DFT results

We ran r2SCAN+rVV10 on a shorted FeCAP made of (001)-oriented Pca21 Hf0.5Zr0.5O2 and Mo(110) electrodes (8-cation-layer ordered-alloy film, bcc-Mo electrodes strained to the film lattice, monodomain, sharp interfaces, P relative to cubic fluorite, top interface with 1/2 extra N per terminal cation) (remark: not checked against measurements; such voltages were far off in lab checks, mostly with the wrong sign) and found that its built-in voltage (top electron barrier minus bottom, at zero displacement field) is -0.03 V.